Calculated properties

1. Y6SbP2Te3 (C2/m, no. 12): r2SCAN+rVV10 interband contribution to ε_2 at 3 eV 7.2, interband contribution to ε_2 at 5 eV 9.8
2. NiCo3Mg2 (R-3m, no. 166): r2SCAN meta-GGA interband contribution to ε_2 at 3 eV 9.6, interband contribution to ε_2 at 5 eV 7.3
3. Pt2Sb (Aea2, no. 41): r2SCAN meta-GGA interband contribution to ε_2 at 0.5 eV 84, interband contribution to ε_2 at 0.75 eV 53, interband contribution to ε_2 at 1 eV 40, interband contribution to ε_2 at 1.25 eV 35, interband contribution to ε_2 at 1.5 eV 31, interband contribution to ε_2 at 2 eV 27
4. Sc3P2Te (P63/mmc, no. 194): r2SCAN meta-GGA interband contribution to ε_2 at 3 eV 12, interband contribution to ε_2 at 5 eV 8.9
5. Zn11PtZr (C2/m, no. 12): r2SCAN meta-GGA interband contribution to ε_2 at 0.5 eV 79, interband contribution to ε_2 at 0.75 eV 65, interband contribution to ε_2 at 1 eV 44, interband contribution to ε_2 at 1.25 eV 32, interband contribution to ε_2 at 1.5 eV 24, interband contribution to ε_2 at 2 eV 19
6. Sc2Si (P-62m, no. 189): r2SCAN meta-GGA interband contribution to ε_2 at 3 eV 12, interband contribution to ε_2 at 5 eV 7.2
7. Ba2NiO4 (I4/mmm): r2SCAN+U interband contribution to ε_2 at 0.5 eV 7.7, interband contribution to ε_2 at 0.75 eV 4.2, interband contribution to ε_2 at 1 eV 3.6, interband contribution to ε_2 at 1.25 eV 5.0, interband contribution to ε_2 at 1.5 eV 5.4, interband contribution to ε_2 at 2 eV 4.1
8. PtRu2Zr3 (P4/mmm, no. 123): r2SCAN meta-GGA interband contribution to ε_2 at 3 eV 14, interband contribution to ε_2 at 5 eV 12
9. GaCuPd2Sc4 (R-3m, no. 166): r2SCAN meta-GGA interband contribution to ε_2 at 3 eV 7.1, interband contribution to ε_2 at 5 eV 12
10. Zn2CoMg (I4/mmm, no. 139): r2SCAN meta-GGA interband contribution to ε_2 at 0.5 eV 7.1, interband contribution to ε_2 at 0.75 eV 15, interband contribution to ε_2 at 1 eV 21, interband contribution to ε_2 at 1.25 eV 32, interband contribution to ε_2 at 1.5 eV 32, interband contribution to ε_2 at 2 eV 28
11. Ir7Rh5 (C2/m, no. 12): r2SCAN meta-GGA interband contribution to ε_2 at 0.5 eV 168, interband contribution to ε_2 at 0.75 eV 100, interband contribution to ε_2 at 1 eV 83, interband contribution to ε_2 at 1.25 eV 76, interband contribution to ε_2 at 1.5 eV 63, interband contribution to ε_2 at 2 eV 32
12. RhBiTe (P21/c, no. 14): r2SCAN meta-GGA interband contribution to ε_2 at 0.5 eV 6.8, interband contribution to ε_2 at 0.75 eV 12, interband contribution to ε_2 at 1 eV 20, interband contribution to ε_2 at 1.25 eV 23, interband contribution to ε_2 at 1.5 eV 23, interband contribution to ε_2 at 2 eV 26
13. V2Ti3B6 (Cmmm, no. 65): r2SCAN meta-GGA interband contribution to ε_2 at 0.5 eV 27, interband contribution to ε_2 at 0.75 eV 25, interband contribution to ε_2 at 1 eV 27, interband contribution to ε_2 at 1.25 eV 22, interband contribution to ε_2 at 1.5 eV 21, interband contribution to ε_2 at 2 eV 20
14. Pd4Mg8Ca (I4/mmm, no. 139): r2SCAN meta-GGA interband contribution to ε_2 at 0.5 eV 109, interband contribution to ε_2 at 0.75 eV 43, interband contribution to ε_2 at 1 eV 24, interband contribution to ε_2 at 1.25 eV 18, interband contribution to ε_2 at 1.5 eV 13, interband contribution to ε_2 at 2 eV 10
15. Rh2ScGe (P4/mmm, no. 123): r2SCAN meta-GGA interband contribution to ε_2 at 0.5 eV 50, interband contribution to ε_2 at 0.75 eV 36, interband contribution to ε_2 at 1 eV 27, interband contribution to ε_2 at 1.25 eV 14, interband contribution to ε_2 at 1.5 eV 14, interband contribution to ε_2 at 2 eV 19
16. Ga2Ir4NiMg (P4/mmm, no. 123): r2SCAN meta-GGA interband contribution to ε_2 at 3 eV 16, interband contribution to ε_2 at 5 eV 7.0